First-principles data

Crystal; Space group; Theory; Result
NbPd; P4/nmm; PET-MAD-S 1.6 (machine-learned potential); "shear modulus (Hill average) 32.87 GPa; Young's modulus (Hill average) 92.90 GPa; elastic constant C11 207.2 GPa; elastic constant C12 204.1 GPa; elastic constant C13 135.4 GPa; elastic constant C33 242.6 GPa"
Mn2Co4AlSn; R-3m; PET-OMat-S (machine-learned potential); "shear modulus (Hill average) 93.47 GPa; Young's modulus (Hill average) 238.1 GPa; elastic constant C11 320.4 GPa; elastic constant C12 110.2 GPa; elastic constant C13 95.53 GPa; elastic constant C33 333.1 GPa"
MoNi3; Pm-3n; EAM (force field); "shear modulus (Hill average) 26.74 GPa; Young's modulus (Hill average) 75.74 GPa; energy relative to the Pmmn structure 124.7 meV/atom; Poisson's ratio (Hill average) 0.416"
Ba2MgZnN; P4/mmm; SevenNet-l3i5 (machine-learned potential); "shear modulus (Hill average) 15.90 GPa; Young's modulus (Hill average) 39.52 GPa; elastic constant C11 44.12 GPa; elastic constant C12 7.03 GPa; elastic constant C13 16.51 GPa; elastic constant C33 73.28 GPa"